Calculated properties

Formula  Symmetry  Functional  Remark  top zone-centre optical mode [1/cm]
Rb3InOS2  C2/m  r²SCAN+rVV10  without LO-TO splitting  488
LaFeTeO6  P-31c  r²SCAN+U  without LO-TO splitting  716